Simulation summary

* CuMnO3 [P-1]: r2SCAN max. atomic moment 2.43 μB, magnetization 0.48 T, E(lowest non-FM order) − E(FM) 15 meV per magnetic atom
* Cs4K2Ni2O7 [C2/m]: r2SCAN atomic volume 21.8 Å3/atom
* Lu2HgF8 [Cm]: an optimally tuned hybrid (PBE-based) tuned short-range Hartree–Fock exchange fraction 41.6 %, spread of the WF selected for tuning 0.60 Å²
* Ni3IrGe3Sb [Pm]: r2SCAN ρ 9.83 g/cm³, decomposition energy (negative if stable) 57 meV atom⁻¹, energy of cohesion 4.66 eV per atom, electronic density of states at the Fermi level N(EF) 0.41 per eV per atom
* Li2CrMoS4 [P2/m]: r2SCAN atomic volume 16.7 Å3/atom
* Hf2GeO6 [C2/c]: r2SCAN ρ 8.95 g/cm³, energy of cohesion 6.86 eV per atom
* YAgSn2Se4 [C2/m]: HSEsol calculated Eg (direct) 1.27 eV, ρ 6.08 g/cm³, decomposition energy (negative if stable) 63 meV atom⁻¹
* NaLiCa2F6 [Cmc21]: HSE06 calculated band gap 8.71 eV
* ZrNiB2 [Pnma]: r2SCAN ρ 6.83 g/cm³, decomposition energy (negative if stable) 74 meV atom⁻¹, energy of cohesion 6.44 eV per atom, electronic density of states at the Fermi level N(EF) 0.46 per eV per atom
* Ca2Pt2In [Immm]: r2SCAN magnetization M 0.00 μB per atom
* Ba3Sb4O13 [R3m]: r2SCAN magnetization M 0.00 μB per atom
* Pr2Mn2O3Se2 [I4/mmm]: PBEsol+DMFT at 600 K, paramagnetic (remark: 4f moments left out; 4f levels left out) largest equal-time local moment ⟨m_z²⟩^(1/2) from dynamical mean-field theory (DMFT) 4.78 μB, max. long-lived local moment mz (DMFT, PM phase) 4.8 μB, calculated energy gap of the paramagnetic state from dynamical mean-field theory 3.1 eV
* SrCaSiO4 [P21/c]: HSE06 calculated Eg (direct) 6.22 eV, ρ 3.98 g/cm³, decomposition energy (negative if stable) 22 meV atom⁻¹; vs experiment: SrCaSiO4 (α'L, Pna21): density 3.946 g/cm³ (X-ray density)
* 1T-Li2MnO2: PBE ρ 3.59 g/cm³, decomposition energy (negative if stable) 155 meV atom⁻¹, energy of cohesion 4.27 eV per atom
* NaTiVO4 [P21/m]: HSE06 calculated Eg (direct) 2.44 eV
* Cu2Mg7O10 [C2/m]: r2SCAN+rVV10 ρ 4.21 g/cm³, decomposition energy (negative if stable) 34 meV atom⁻¹, energy of cohesion 4.98 eV per atom